compound, symmetry, system, method, remark, result
added Ni atom in a-ZrO2, -, "+2 charge state, Fermi level at the middle of the gap, averaged over supercells using the most stable site in each", DD-PBE0 on r2SCAN geometries, not checked against measurements; a learned potential made the glass, solution energy relative to a free Ni atom -4.52 eV
"InGaZnO4 (amorphous, quench rate = 3 K/ps)", -, "O atom (neighbours Ga at 1.95 Å (which has 4 O), In at 2.16 Å (5 O), In at 2.25 Å (5 O), In at 2.34 Å (6 O)), defect-free, melt-quenched sample 7, broadened by 1 eV, energy scale aligned to the experimental peak of ZnO", LAK with a full core hole on r2SCAN geometries, such values missed their lab check; a learned potential made the glass, "O K-edge absorption threshold (taken at a cross-section of 0.25 Mb) 532.21 eV; E_centroid (O K-edge XAS, 528–548 eV) 537.96 eV; O K-edge XAS peak position (1st of 2 peaks) 533.7 eV; position of the 2nd of 2 oxygen K-edge absorption peaks 539.3 eV"
bare MgO(100) surface, -, "one impact of a neutral 35 eV Ar atom, normal incidence, aimed 0.1 Å from the highest atom (O), path passing 0.09 Å from O at the top and 0.10 Å from Mg 2.1 Å below the top, slab at 0 K", r2SCAN molecular dynamics, "not checked against measurements; one trajectory, not a mean", Ar reflection angle (from the surface normal) 12 degrees; scattering angle θ of reflected argon (from the direction of incidence) 168 degrees
monoclinic ZrO2, P21/c, "Ge on Zr's site next to interstitial O, charge +1, spin 1/2, about C1 symmetry, nucleus: O with 1 O at 1.32 Å and 2 Zr at 2.21 to 2.84 Å, part of the defect and with the most spin", r2SCAN on HSE06 geometries, in a test radical the isotropic part was over 25% off the all-electron value, "a_iso(¹⁷O) -55.8 MHz; axial component of the ¹⁷O hyperfine tensor, (A∥ − A_iso)/2 -76.5 MHz"
TaC, "Fm-3m, No. 225", "Sn dissolved, chemical-potential range limited by precipitation of the pure elements or by vacancies forming spontaneously, without other compounds as competing phases", RPBE on r2SCAN geometries, the same calculation in r2SCAN missed its lab check, "Ta-rich equilibrium activation enthalpy of diffusion via V_Ta, with its most stable site as the zero of energy 7.38 eV; equilibrium activation energy Q for diffusion via C vacancies in the Ta-rich limit, measured from its lowest-energy site 6.19 eV; equilibrium activation energy Q for diffusion via Ta vacancies in the C-rich limit, measured from its lowest-energy site 6.97 eV; C-rich equilibrium activation enthalpy of diffusion via V_C, with its most stable site as the zero of energy 7.44 eV"
MoC, "P-6m2, No. 187", "Ti diffusion by exchange with a vacancy, Mo-substitutional, in a pair with V_Mo, rich limits at Δμi = 0 or zero vacancy formation energy, whichever is reached first, without other compounds", DFT (r2SCAN), this method missed its lab check; diffusion in real samples may be far faster, Mo-rich activation energy for diffusion via equilibrium vacancies 8.68 eV; C-rich activation energy for diffusion via equilibrium vacancies 8.25 eV
α-Al2O3, "R-3c, No. 167", "H_i-Si_Al pair, overall spin moment 0 μB when the defect charge is 0, 1 μB when it is -1", hybrid DFT (HSE06), such values missed their lab check, "relaxation energy in charge state 0, from the equilibrium geometry of charge state -1 1.77 eV; S (q = 0, from the q = -1 geometry) 24; effective phonon energy ħΩ in charge state 0, along the 0/-1 configuration coordinate 68 meV; relaxation energy in charge state -1, from the equilibrium geometry of charge state 0 1.76 eV; S (q = -1, from the q = 0 geometry) 24; effective phonon energy ħΩ in charge state -1, along the 0/-1 configuration coordinate 67 meV"
HCHO(a) → CH2(a) + O(a) on CoSi2(110)-Co/Si, -, -, rev-vdW-DF2, this method missed its lab check, reaction barrier measured from the adsorbed reactant 0.62 eV; apparent activation energy relative to the gas-phase reactant -1.33 eV
amorphous In-Ga-Zn oxide (In:Ga:Zn = 4:1:1), -, "In atom (bonded to 6 O at 2.08 to 2.31 Å), defect-free, quenched sample 7", HSE06 on r2SCAN geometries, "such values missed their lab check, which had only other elements; a learned potential made the glass", ¹¹⁵In quadrupole coupling C_Q (eQV_zz/h) -235 MHz
PtAl2, "Fm-3m, No. 225", "F_i center, lowest-energy F interstitial, CN = 2 Al, off-lattice displacement of host Pt", DFT (r2SCAN), -, net Bader charge of fluorine -1.00 e; volume of the F atom's Bader basin 14.2 Å³
NH2-terminated α-cristobalite SiO2(101) at 4.9 NH2 nm⁻², -, "etch step (*O)3Si(NH2) + HF(g) + H2O(g) → (*O)2SiF(NH2) + *OH + H2O(g) (HF breaking the Si-O back bond, with H2O as the proton's relay), 1.63 nm² supercell", r2SCAN+rVV10, "the surface is metastable, as it has a lower form", new Si-F bond length in the product 1.58 Å; new O-H bond length in the product 0.97 Å
CdTe (F-43m) with Br on 3.12% of the Te sites (4.5×10²⁰ cm⁻³), -, "periodic array of neutral dopants, at the undoped r2SCAN+rVV10 lattice, no spin-orbit coupling", DFT (r2SCAN), not checked against measurements, electron Fermi energy (EF − Ec) from the unperturbed host band structure at the same carrier concentration 1.003 eV; Fermi-level density of states N(EF) for the same number of electrons in rigid host bands 1.9e+21 per eV per cm³
HCHO(ads) → CH2(ads) + O(ads) on Ru(0001) at a CO precoverage of 9.8 nm⁻², -, 1.02 nm² surface supercell, RPBE//rev-vdW-DF2, any barrier to entering the layer is left out, apparent activation energy relative to the gas-phase reactant 1.23 eV
scission of surface-bound Pt(CH3)(CO) into surface-bound Pt(CO) and CH3 on Pt(111), -, -, harmonic transition-state theory on r2SCAN+rVV10//rev-vdW-DF2, the same calculation in rev-vdW-DF2 missed its lab check on barriers, "log10(kf/s⁻¹) at 200 °C 8.2; log10(kf/s⁻¹) at 300 °C 8.9; log10(kf/s⁻¹) at 400 °C 9.4; lg(k_rev/s⁻¹) at 300 °C, site-normalised, unit coverages 8.6"
MnCl2(10-14) surface, -, "reaction MnH2* → Mn vacancy + MnH2(g) at a top Mn atom (originally bonded to 5 Cl), surface unit cell of 1.58 nm²", ωB97M-V//r2SCAN+rVV10, not checked against measurements; a state may be metastable, etch product desorption energy 2.50 eV
single Mn adatom at a square-microfacet (A-type) step on the Pd(111) surface, -, -, r2SCAN+rVV10, this method missed its lab check on metal adatoms; the slab's magnetism may be an artefact, "adatom binding energy at the foot of the step, relative to the free atom (negative if bound) -4.627 eV"
amorphous Ga-Zn oxide (Ga:Zn = 1:2), -, "O atom (bonded to 3 Ga at 1.84 to 2.08 Å), defect-free, quenched sample 5", HSE06 on r2SCAN geometries, such values missed their lab check; a learned potential made the glass, oxygen-17 quadrupolar coupling C_Q 5.02 MHz
amorphous indium gallium oxide with an atomic In:Ga ratio of 1:2, -, "O atom (bonded to 3 In and 1 Ga at 1.93 to 2.33 Å), pristine, quenched model 8", HSE06 on r2SCAN geometries, such values missed their lab check; a learned potential made the glass, oxygen-17 quadrupolar coupling C_Q 2.49 MHz
Si, -, "Pt_Si-In_Si pair, overall spin moment 0 μB when the defect charge is +1, 1 μB when it is 0", DFT (r2SCAN), such energies were too low in their lab check, "classical (Franck-Condon) emission energy for radiative electron capture at charge +1 0.42 eV; optical ionization energy (vertical) for electron detrapping from charge 0 0.61 eV; vertical transition energy for radiative hole capture, initial charge state 0 0.16 eV; Franck-Condon photoionization energy for hole release from charge +1 0.35 eV"
Ga dangling bond (backed by two As and one O) with added OH near the interface of Al2O3 on Ga-terminated GaAs(001), -, "d = 0.7 Å into GaAs, measured from interface 1 (Al2O3 on the upper, cation-terminated (001) face of GaAs)", hybrid DFT (HSE06), "one site in one model; the site was built around H, so may be tight; a lower structure may be missing; the passivant also bonds to other atoms; its depth differs with its charge; not checked against measurements", "dissociation energy into the defect plus a free OH radical (positive if bound), charge 0 conserved 4.72 eV; binding energy (bound if positive) w.r.t. the free OH radical, p-type limit with EF at the VBM of GaAs 3.57 eV; OH-radical binding energy, positive if bound, Fermi level at the gap center of GaAs 4.19 eV; binding energy (positive if bound) relative to a free OH radical, Fermi level at the CBM of GaAs 4.58 eV"
gas-phase dissociative ionization e⁻ + ZrCpBr2 → ZrCpBr⁺ + Br + 2 e⁻, -, -, CCSD(T)//ωB97X-D3(BJ), not checked against measurements, thermochemical onset at 0 K 10.89 eV
wurtzite GaN, P63mc, "Be on Ga's site next to Zn on Ga's site, net spin 1 μB at charge -1 and 0 μB at charge -2", DFT (r2SCAN), the pair isn't bound at some charges, mass-weighted lattice relaxation ΔQ between the -1 and -2 charge states 0.94 amu^½ Å; ΔR_max between charge states -1 and -2 0.07 Å
Si–N bond scission by N(CH3)4⁺/OH⁻ in water for the Si(OH)2F-NHSiH3 cluster model of silicon nitride, -, "explicit solvation by 3 extra waters, 1 molar etchant in preassociated form, associative channel", ωB97M-V/SMD//B3LYP-D4, this method missed its lab check, "IM3 adduct electronic energy (vs. free reactants) -90.0 kJ mol⁻¹; relative electronic energy of TS4 (Si–N bond breaking, separated reactants set to zero) -82.0 kJ mol⁻¹; product complex (PC) electronic energy relative to infinitely separated reactants -122.9 kJ mol⁻¹"
rhombohedral perovskite LaAlO3, -, "H_i center, overall spin moment 1 μB when the defect charge is 0, 0 μB when it is -1", DFT (r2SCAN), "one charge is never the lowest (negative U); other motions may carry the capture; one vibration describes it poorly; such barriers missed their lab check, and real ones can be far lower", "activation barrier for capture of a hole at charge -1, Marcus model 0.12 eV"
monoclinic HfO2, "P2_1/c, No. 14", "In_Hf-C_O pair, charge 0, spin 1/2, on the O site with 3 Hf at a mean 2.08 Å, about C1 symmetry, nucleus: O with 1 C at 1.45 Å and 2 Hf at 2.13 to 2.15 Å, 1.45 Å from the atom with the most spin", r2SCAN on HSE06 geometries, in a test radical the isotropic part was over 25% off the all-electron value, "a_iso(¹⁷O) -18.1 MHz; axial component of the ¹⁷O hyperfine tensor, (A∥ − A_iso)/2 -11.1 MHz"
amorphous 1:4:1 indium-gallium-zinc oxide, -, "In atom (bonded to 6 O; 3.93 Å from the defect) at an O vacancy (charge 0; the missing O was bonded to 2 Ga; nearest metals Ga at 1.7 Å, Ga at 1.7 Å, Zn at 2.7 Å, Ga at 2.9 Å and Zn at 3.1 Å)", DFT (r2SCAN), not checked against measurements; a learned potential made the glass; with the core hole its sign may differ, In 1s XPS binding energy shift (initial-state approximation) referenced to the mean of all In sites in the defect-free film -0.31 eV; defect-induced initial-state shift in the In 1s binding energy of the same atom 0.01 eV
Ge, -, "O_i-N_Ge pair, at the experimental lattice constant, q = +1, point group Cs", hybrid DFT (HSE06), -, "average O–Ge bond length (2 bonds of the defect O, 64-site supercell, single k-point) 1.761 Å; average N–Ge bond length (2 bonds of the defect N, 64-site supercell, single k-point) 2.042 Å"
V_N–2H complex near the Al2SiO5/GaN(0001) interface, -, "distance from interface 1 1.5 Å, within GaN, (0001) Ga-face in contact with Al2SiO5", hybrid DFT (HSE06), one site in one model; its depth differs with its charge, total spin magnetization in charge state +1 0.00 μB
amorphous indium gallium oxide with an atomic In:Ga ratio of 2:1, -, "Ga atom (bonded to 6 O; 3.55 Å from the defect) at an O vacancy (charge +2; the missing O was bonded to 2 In and 1 Ga; nearest metals In at 2.2 Å, In at 2.2 Å, Ga at 2.9 Å, In at 3.1 Å and Ga at 3.2 Å)", DFT (r2SCAN), "not checked against measurements; a learned potential made the glass; without the cell's charged background, about 0.2 eV higher per unit of positive charge; with the core hole its sign may differ", Ga 1s XPS binding energy shift (initial-state approximation) referenced to the mean of all Ga sites in the defect-free film -0.09 eV; defect-induced initial-state shift in the Ga 1s binding energy of the same atom 0.22 eV
tetragonal perovskite BaTiO3, -, Ce_Ba center, DFT (r2SCAN), the perfect host is probably unstable at 0 K; the spin is unsure, number of unpaired electrons in the +2 charge state 0.0; number of unpaired electrons in the +1 charge state 1; Ce local moment for q = +1 (PAW sphere) 0.94 μB
zircon-type HfSiO4, -, Bi_Si center, hybrid DFT (HSE06), -, nearest-neighbor Bi-O distance (charge state -3) 2.16 Å; Bi dopant offset from the lattice site at q = -3 0.79 Å; nearest-neighbor Bi-O distance (charge state -4) 2.26 Å; Bi dopant offset from the lattice site at q = -4 0.85 Å; nearest-neighbor Bi-O distance (charge state -5) 2.37 Å; Bi dopant offset from the lattice site at q = -5 1.03 Å
the reaction O3* → O2* + O* on Ir(111) precovered with 1.9 hfac per nm², -, "1.61 nm² cell, hfac: hexafluoroacetylacetonate", r2SCAN+rVV10//rev-vdW-DF2, "not checked against measurements; the layer rearranges into a higher form than its reference, and a lower one may exist; an adsorbed state may be short-lived; it may split as it lands", reaction energy with each species adsorbed separately -2.06 eV